{"formula": "N2H4* → NH2NH* + H* on Mo(110) precovered with 12.5 CO/nm²", "case": "slab area 1.12 × 10⁻¹⁴ cm² per cell", "xc": "r2SCAN+rVV10//rev-vdW-DF2", "remark": "not checked against measurements", "surface reaction energy ΔE, each adsorbate in its own cell [eV]": -0.90}
{"formula": "decomposition of adsorbed SiH2Br to adsorbed SiH2 and adsorbed Br on silicon-terminated HfSi(210) (indexed with b < c < a)", "xc": "rev-vdW-DF2", "remark": "not checked against measurements", "surface reaction energy ΔE, each adsorbate in its own cell [eV]": -0.34}
{"formula": "amorphous SiOₓ with x = 1.5 (modelled as Si44O66)", "case": "reaction Si-Si + HCl → Si-Cl + H-Si of one molecule with one Si-Si bond, mean over 3 typical bonds", "xc": "r2SCAN+rVV10", "remark": "this method missed its lab check on reaction energies; the glass is a bond-switching model; many such bonds gave no path", "ΔEr with respect to the isolated gas molecule and the empty glass host (exothermic if < 0) [eV]": -0.14}
{"formula": "GaN(000-1) surface with hydrogen adatoms", "case": "reaction GaCl3(g) + H* → GaCl2* + HCl(g) (exchange with a surface group; the molecule's Cl atom bonds to the surface group's H atom, and the rest of the molecule stays on the surface) at a surface N atom, 3/4 ML H, 1.05 nm² supercell", "xc": "HSE06-D3(BJ)//r2SCAN+rVV10", "remark": "not checked against measurements", "E(separated products) − E(separated reactants) [eV]": -0.45}
{"formula": "reaction Hf(N(CH3)2)3(Cp)* + H* → Hf(N(CH3)2)2(Cp)* + HN(CH3)2* on Hf/N-terminated HfN(100)", "xc": "RPBE//rev-vdW-DF2", "remark": "this method puts whole depositions too far uphill", "surface reaction energy ΔE, each adsorbate in its own cell [eV]": -0.84}
{"formula": "otherwise adsorbate-free Ge(001)-(2×1)", "case": "reaction GeH3* → GeH2* + H* (decomposition of an adsorbed fragment; the group's H moves to a surface Ge atom that is three or more bonds from its site) at the two atoms of one dimer (Ge-GeH3 and Sn-H), slab model with a 2.56 nm² lateral cell", "xc": "r2SCAN+rVV10", "remark": "not checked against measurements", "reaction energy (ΔE_rxn) [eV]": 0.54, "best-site reaction energy to the product, among the sites sampled [eV]": -0.38}
{"formula": "Ti(0001) with 0.8×10¹⁴ cm⁻² I adsorbed on the terrace", "case": "etch step *Ti + *I → TiI(g) (the Ti is an adatom, and takes I from the terrace), periodic surface cell, 1.19 nm² in area", "xc": "RPBE//r2SCAN+rVV10", "remark": "not checked against measurements; its electronic state is in doubt; r2SCAN+rVV10's magnetism here may be an artefact; the open-shell product is less sure", "overall reaction energy to the desorbed products [eV]": 4.07, "product desorption energy [eV]": 4.17}
{"formula": "the reaction N2H4* → 2 NH2* on Ir(111) precovered with 7.8 F per nm²", "case": "1.03 nm² cell", "xc": "rev-vdW-DF2", "remark": "not checked against measurements", "surface reaction energy ΔE, each adsorbate in its own cell [eV]": -0.12}
{"formula": "AlH(CH3)2* → Al(CH3)2* + H* step on Al-terminated Al3Ti(110) at a N(CH3)2 precoverage of 3.6 nm⁻²", "case": "slab area 1.4 × 10⁻¹⁴ cm² per cell", "xc": "rev-vdW-DF2", "remark": "this method puts whole depositions too far uphill; the layer rearranges into a higher form than its reference, and a lower one may exist; an adsorbed state may be short-lived; it may split as it lands", "surface reaction energy ΔE, each adsorbate in its own cell [eV]": -0.12}
{"formula": "a-ZrSiO4", "case": "reaction Zr-O + NH3 → Zr-NH2 + H-O of one molecule with one Zr-O bond, at one representative 2.24 Å Zr–O bond, attacked Zr coordinated by 6 O, leaving O by 1 Si and 2 Zr at 106° and 129° to that bond", "xc": "r2SCAN+rVV10", "remark": "this method missed its lab check on reaction energies; a learned potential made the glass; other bonds change too; the search is unsure in glasses with a metal; the attacked bond doesn't fully break", "ΔEr with respect to the isolated gas molecule and the empty glass host (exothermic if < 0) [eV]": 1.13}
{"formula": "a-Na2Si2O5", "case": "reaction Na-O + H2 → Na-H + H-O of one molecule with one Na-O bond, at one 2.41 Å bond picked for a low transition state, with the attacked Na bonded to 4 O, and the leaving O to 1 Si and 4 Na at angles of 76°, 89°, 112° and 137° to the bond", "xc": "r2SCAN on r2SCAN+rVV10 geometries", "remark": "the same calculation in r2SCAN+rVV10 missed its lab check on reaction energies; a learned potential made the glass; other bonds change too; the search is unsure in glasses with a metal", "ΔEr with respect to the isolated gas molecule and the empty glass host (exothermic if < 0) [eV]": 1.44}
{"formula": "HCN* → CN* + H* on Pt(111)", "xc": "optB88-vdW//rev-vdW-DF2", "remark": "not checked against measurements", "surface reaction energy ΔE, each adsorbate in its own cell [eV]": 0.22}
{"formula": "the reaction SiH2I2* → SiHI2* + H* on Si-terminated CoSi2(111) precovered with 1.8 PF3 per nm²", "case": "1.12 nm² cell", "xc": "r2SCAN+rVV10//rev-vdW-DF2", "remark": "not checked against measurements", "surface reaction energy ΔE, each adsorbate in its own cell [eV]": -1.32}
{"formula": "the reaction HCOOH* → CHOH* + O* on Ru(10-15) precovered with 1.2 dmbd per nm²", "case": "1.69 nm² cell, dmbd: 2,3-dimethylbutadiene", "xc": "rev-vdW-DF2", "remark": "not checked against measurements; an adsorbed state may be short-lived", "surface reaction energy ΔE, each adsorbate in its own cell [eV]": -0.76}
{"formula": "the reaction CoCl2* + Si* → CoCl* + SiCl* on Co/Si-terminated CoSi(100) precovered with 13.7 Si per nm²", "case": "1.17 nm² cell", "xc": "r2SCAN+rVV10//rev-vdW-DF2", "remark": "this method puts whole depositions too far uphill; it may split as it lands; the surface itself rearranges; the layer rearranges into a higher form than its reference, and a lower one may exist; the slab's lower magnetic state isn't used", "surface reaction energy ΔE, each adsorbate in its own cell [eV]": -1.00}
{"formula": "reaction Cu(hfac)(cod)* → Cu(cyclo[CCH2CH2CHCHCH2CH2CH])(hfac)* + H* on Al/Cu-terminated θ-CuAl2(101)", "case": "cod: 1,5-cyclooctadiene, hfac: hexafluoroacetylacetonate", "xc": "rev-vdW-DF2", "remark": "this method puts whole depositions too far uphill", "surface reaction energy ΔE, each adsorbate in its own cell [eV]": 0.13}
{"formula": "hydroxyl-terminated hexagonal La2O3(0001) with a surface OH density of 10.0 nm⁻²", "case": "reaction O-H* + O-ZrCl3* → (O)2ZrCl2* + HCl (later ligand exchange; following O-H* + ZrCl4 → O-ZrCl3* + HCl; the grafted Zr is bonded to one O and two OH of the surface), slab model with a 1.20 nm² lateral cell", "xc": "ωB97M-V//r2SCAN+rVV10", "remark": "not checked against measurements", "reaction energy including product desorption, at the best site found [eV]": 1.87}
{"formula": "the reaction Al(CH3)2* + WCl6* → Al(CH3)2Cl* + WCl5* on W(110)", "xc": "RPBE//rev-vdW-DF2", "remark": "this method puts whole depositions too far uphill", "surface reaction energy ΔE, each adsorbate in its own cell [eV]": -2.91}
{"formula": "elementary step HCO* → CH* + O* on the Al/Cu-terminated η2-CuAl(001) surface, with cell axes ordered b < c < a", "xc": "rev-vdW-DF2", "remark": "not checked against measurements", "surface reaction energy ΔE, each adsorbate in its own cell [eV]": -0.97}
{"formula": "reaction TiF4* + Si* → TiF3* + SiF* on Si/Ti-terminated C54-TiSi2(131) (axes a < b < c)", "xc": "rev-vdW-DF2", "remark": "this method puts whole depositions too far uphill", "surface reaction energy ΔE, each adsorbate in its own cell [eV]": 0.02}
{"formula": "SiIN(CH3)2* → SiN(CH3)2* + I* on Si/Ti-terminated Ti5Si3(0001)", "xc": "rev-vdW-DF2", "remark": "not checked against measurements; the program warned about an electronic state", "surface reaction energy ΔE, each adsorbate in its own cell [eV]": -0.97}
{"formula": "surface reaction AlI(a) → Al(a) + I(a) over Al/Co-terminated CoAl(110) precovered by O at 6.6 per nm²", "case": "slab area 0.91 × 10⁻¹⁴ cm² per cell", "xc": "RPBE//rev-vdW-DF2", "remark": "this method puts whole depositions too far uphill", "surface reaction energy ΔE, each adsorbate in its own cell [eV]": 0.66}
{"formula": "reaction NiCp2* → Ni(cyclo[CCHCHCHCH])(Cp)* + H* on Al-terminated Ni2Al3(10-11)", "xc": "r2SCAN+rVV10//rev-vdW-DF2", "remark": "this method puts whole depositions too far uphill", "surface reaction energy ΔE, each adsorbate in its own cell [eV]": -2.48}
{"formula": "bare Ta(110)", "case": "reaction F* + BF2* → BF3 (ligand's removal by a reducing agent's fragment; following BF3 → BF2* + F*; the grafted B is bonded to three Ta of the surface), 1.23 nm² cell", "xc": "r2SCAN+rVV10", "remark": "not checked against measurements", "reaction energy ΔEr to the isolated products [eV]": 1.80, "pre-desorption reaction energy (to adsorbed products) [eV]": 0.71, "desorption energy of the gaseous product [eV]": 1.09}